r²SCAN+rVV10 predicts that the etch step *GaCl + Cl2(g) → *GaCl-Cl + Cl (on 1 P), where Cl is shared with Ga (Cl2 splitting its Cl-Cl bond; once the site has reacted with 1 Cl2) on pristine GaP(110) (periodic slab with a lateral area of 1.25 nm²) (remark: charges from the smooth valence density) has a summed Bader partial charge of the atoms supplied by the gas (after reaction, before product desorption) of -1.14 e. RPBE//r²SCAN+rVV10 gives the reaction N(g) → N(surface) on initially bare Ru(10-10), after adsorbing 4.4 N per nm² (0.92 nm² cell) (remark: r2SCAN+rVV10 missed its lab check; r2SCAN+rVV10's magnetism here may be an artefact) an average reaction energy from zero to this coverage of -5.40 eV. DFT-r2SCAN gives diffusion of the pair of substitutional Cl and a vacancy on Sc sites along the Σ5 (210)[001] symmetric tilt grain boundary in L12 Al3Sc (remark: not checked against measurements) a segregation energy referenced to the identical defect in bulk Al3Sc (negative values favor segregation) of -1.92 eV. DFT-r2SCAN predicts that an O atom (neighbours Ga at 1.84 Å (which has 4 O), Ga at 1.86 Å (5 O), Zn at 1.92 Å (3 O); 2.78 Å from the defect) at interstitial H (charge -1; as H on metal; nearest metals Zn at 1.6 Å, Zn at 1.7 Å, Ga at 2.5 Å, Zn at 2.5 Å and Ga at 3.0 Å) in amorphous 2:1:3 indium-gallium-zinc oxide (remark: such values missed their lab check; a learned potential made the glass; usually not the lowest form at this charge) has a NQCC C_Q for ¹⁷O of -4.53 MHz and an asymmetry parameter of the nuclear quadrupole interaction of 0.62. DFT-HSE06 gives N_O near the SiO2/Al0.25Ga0.75N polar-face interfaces (1.1 Å on the a-SiO2 side of interface 1, Al0.25Ga0.75N(0001) metal face, at a site bonded to 1 Al + 1 Si) (remark: one site in one model) a net spin moment of the cell at charge -1 of 0.00 Bohr magnetons, a shortest bond length of the N atom, to Si, charge state -1 of 1.659 angstrom and a q_IAO(N), charge state -1 of -1.17 e. rev-vdW-DF2 predicts that the reaction Rh(EtCp)(cod)* → Rh(EtCp)* + cod* on Rh(111) precovered with 1.3 (EtCp) per nm² (1.57 nm² cell, cod: 1,5-cyclooctadiene) (remark: this method missed its lab check on clean surfaces' barriers; any barrier to entering the layer is left out; DFT didn't follow the whole path) has a TS energy vs. gas-phase reactant of 0.24 eV. DFT-r2SCAN predicts that a Ga atom (bonded to 5 O; 3.97 Å from the defect) at an O vacancy (charge 0; the missing O was bonded to 2 In and 2 Ga; nearest metals Ga at 1.6 Å, In at 2.0 Å, In at 2.2 Å, Ga at 2.2 Å and Zn at 3.5 Å) in amorphous 2:3:1 indium-gallium-zinc oxide (remark: not checked against measurements; a learned potential made the glass; with the core hole its sign may differ) has an initial-state contribution to the Ga 1s binding energy shift from the average over Ga atoms in the defect-free film of 0.02 eV and a defect-induced initial-state shift in the Ga 1s binding energy of the same atom of -0.07 eV. rev-vdW-DF2//r²SCAN+rVV10 predicts that the etch step CH2F2(g) → CH2F (on 1 O) + F (on 1 Ge) (CH2F2 breaking its C-F bond) on pristine (110) facet of rutile-phase GeO2 (periodic slab with a lateral area of 1.07 nm²) (remark: not checked against measurements; sensitive to the slab's thickness) has a barrier height ΔE‡ above the adsorbed pre-reaction complex of 1.20 eV, a ΔETS vs. isolated reactants of 0.58 eV, an Ea (reverse) of 2.28 eV and an overall energy barrier (largest rise from any state to a later one) of 1.20 eV. PBEsol (partly with r²SCAN force constants) + T-matrix and Boltzmann transport gives Gd on Zn's site in ZnInGaO4 (R3m) (ordered model, charge +1, no free-carrier scattering, averaged over directions) (remark: the same calculation in r2SCAN missed its lab check on dopants that give free carriers; the defect's scattering is probably a little low; the real, disordered material conducts heat much less well) a lattice thermal conductivity at 300 K for a defect concentration of 1 × 10¹⁷ cm⁻³ of 22.7 W/m·K, a phonon thermal conductivity at 300 K and a defect density of 1 × 10¹⁸ cm⁻³ of 22.5 W/m·K, a lattice thermal conductivity κl (300 K, 1e19 defects/cm³) of 21.0 W/m·K, a lattice thermal conductivity (LTC) with 1 × 10^20 defects/cm^3 at T = 300 K of 15.6 W/m·K and a phonon thermal conductivity at 300 K and a defect density of 1 × 10²¹ cm⁻³ of 7.99 W/m·K. HSE06 at r²SCAN's lattice gives C on O's site next to Y on Zr's site in monoclinic ZrO2 (P21/c) (charge +2, at a 3-fold site of O, C1 symmetry) an interatomic distance d_C–O from the defect C, averaged over 2 adjacent O atoms of 1.379 angstrom. RPBE on rescaled rev-vdW-DF2 geometries predicts that inward diffusion of F at the Cu(111) surface (the most weakly bound atom of an adsorbed layer of 5.9 F atoms/nm² (3 per cell), with the others left on the surface, from its most stable site up to 2.15 Å deep to that 2.15 to 4.3 Å deep) (remark: not checked against measurements; a host atom moved far off its site; metastable, as a structure with another adatom moved lies lower; the saddle leads to a state with a displaced host atom; not the effective barrier, as the route passes a lower minimum that would trap the atom) has a transition-state energy relative to the initial state, excluding zero-point energy of 0.42 eV. PW6B95-D3(BJ)//ωB97X-D3(BJ) predicts that vapor-phase SiF2 insertion into a bond of SiH(CH3)3 producing CH3Si(CH3)2SiHF2 has a ΔH_rxn at 298 K of -120.5 kJ mol⁻¹. TASK predicts that an O vacancy with added N near the interface of SiO2 on Si(001) (model 3) (0.3 Å into the Si from interface 1) (remark: one site in one model; includes a wider rearrangement of the stack; its depth differs with its charge; the same calculation in HSE06 missed its lab check) has an Et − Ev (+1/-1), Si of 0.21 eV. TASK on r²SCAN geometries predicts that Ge_Ti-doped cubic SrTiO3 (Pm-3m) at 12.5% Ti-site occupancy (2.1×10^21 cm^-3) (periodically doped with neutral impurities, r2SCAN cell parameters from before doping, excluding SOC) (remark: not checked against measurements) has a ΔEV on doping (host-core aligned) of 0.027 eV, a VBM spectral weight of 100 %, a percentage contribution of germanium to the valence band maximum (VBM) of 0.0 %, a shift of the conduction band minimum on doping, referenced to the host atomic cores of 0.040 eV, a fraction of spectral weight preserved at the conduction band edge of 64 % and a Ge-projected weight of the conduction-band edge of 0.0 %. DFT-HSE06 gives an O atom (bonded to 2 Al at 1.84 to 1.87 Å and 1 Ga at 1.85 Å; 3.0 Å from the defect's centre; 0.8 Å into the amorphous Al2O3 from the interface at the Ga face (0001) of Al0.25Ga0.75N) at a Ga dangling bond (backed by three N) with added OH (charge 0; 0.3 Å into the amorphous Al2O3 from the interface at the Ga face (0001) of Al0.25Ga0.75N) in a stack of Al0.25Ga0.75N(0001)–Al2O3 interface structure (remark: one small model of the interface; the glass has partly ordered) an O IAO charge (ground state) of -0.83 e. DFT-HSE06 gives wurtzite-structure ZnO with 25% of its cation sites occupied by Mn (σ = 0, single SQS configuration, Zn36Mn12O48) (remark: this method missed its lab check; an electronic state is unsure) a theoretical bandgap energy (counting any defect levels) of 1.2 eV. DFT-r2SCAN gives SiGe (F-43m) with a substitutional manganese concentration of 1.5×10²¹ cm⁻³ (6.25% of the germanium sublattice) (long-range-ordered alloy, regularly spaced neutral dopants, constrained to the pristine r2SCAN cell, no SO coupling) (remark: not checked against measurements; its carriers are neither clearly free nor bound; the valence band edge is ill-defined) a mean energy of the minority-spin Mn d level in the conduction band relative to the VBM of 1.49 eV, an onset of the minority-spin Mn d-derived conduction-band states above the VBM of 0.59 eV, an upper edge of the minority-spin Mn d resonance in the conduction band relative to the VBM of 3.29 eV, a filling of the minority-spin CB level with Mn d character of 0.0 % and a Mn character of the minority-spin Mn d resonance in the conduction band of 56 %. DFT-HSE06 predicts that N on O's site next to O on N's site in Si2N2O (Cmc21) (charge +1, spin 1/2, about C1 symmetry, nucleus: Si with 4 N at 1.70 to 1.72 Å, 1.7 Å from the atom with the most spin) has a Voronoi spin population of the atom of -0.001 electrons, an integrated s spin density inside the atomic PAW sphere of -0.003 electrons, a net p-electron spin within the atom's projector augmented-wave sphere of -0.009 electrons and a d contribution to the site's PAW-sphere spin magnetisation of 0.005 electrons. HISS predicts that the point defect Cr(Al) in cubic AlAs (N↑ − N↓ equivalent to 2 μB at q = +1 and 3 μB at q = 0) (remark: may be a broken-symmetry spin state; such values missed their lab check) has a vertical luminescence energy for conduction-band electron capture, initial defect charge +1 of 1.86 eV, a Franck-Condon photoionization energy for electron release from charge 0 of 2.24 eV, a vertical transition energy for radiative hole capture, initial charge state 0 of 0.14 eV and a vertical photoionization energy for hole emission from charge state +1 of 0.52 eV. DFT-HSE06 predicts that an O atom (bonded to 4 Zr at 2.07 to 2.78 Å; 3.1 Å from the defect's centre; 5.9 Å into the amorphous ZrO2 from the other interface) at an O vacancy (charge +2; 5.7 Å into the amorphous ZrO2 from the interface) in a stack of a-ZrO2/a-Al2O3 stack (remark: one small model of the interface; includes a wider rearrangement of the stack) has an O IAO charge (ground state) of -0.82 e. BEEF-vdW on rev-vdW-DF2 geometries gives an ordered monolayer of the thiol C8H18S (R-SH → RS* + H*, R = octyl, H* on a surface anion) on unpassivated (010) face of β-Ga2O3 (1.46 molecules/nm², 1 per cell) (remark: not checked against measurements; the uncoated surface has a lower, rebuilt form) a monolayer formation energy per molecule from the uncoated substrate and the vapor (negative values favorable) of -2.98 eV. HSE06-D3(BJ)//r²SCAN+rVV10 predicts that the etch step *OH + *OH → *O + H2O(g) (H2O forming from OH and a neighbouring OH; once the site has reacted with 2 HCl) on α-Al2O3 (1-102) surface without adsorbates (periodic slab with a lateral area of 1.22 nm²) has a theoretical Eg of the thin slab at the TS, surface states included of 5.51 eV, a theoretical thin-slab band gap including surface states after the reaction step and removal of any gaseous product of 4.71 eV, a highest occupied energy level of the slab relative to vacuum after the reaction step and removal of any gaseous product of -8.22 eV and a bottom of the slab's unoccupied states relative to vacuum at the end of the step, with any evolved gas removed of -3.51 eV. DFT-HSE06 predicts that the (H(i) + H(i)) complex in cubic Y2O3 (charge -1, spin 1/2, about C3 symmetry, nucleus: H with 4 Y at 2.31 Å and 6 O at 2.54 to 2.59 Å, part of the defect, 4.17 Å from the atom with the most spin) (remark: this charge is never the stable one) has an A_iso(¹H) of 0.54 MHz, a ¹H anisotropic hyperfine constant b (A∥ = a + 2b) of 0.86 MHz and a Voronoi spin population of the atom of 0.000 electrons. DFT-HSE06 gives interstitial H (charge 0; as H on metal; nearest metals Zn at 1.7 Å, In at 2.2 Å, Zn at 2.3 Å, In at 2.6 Å and Zn at 2.9 Å) in amorphous In-Zn-O with In:Zn = 1:1 (remark: not checked against measurements; a learned potential made the glass; the structure isn't a minimum in HSE06) an energy relative to the mean of the two neighbouring charge states, positive if this form is never stable, counting only the hydride at -1 of 2.35 eV.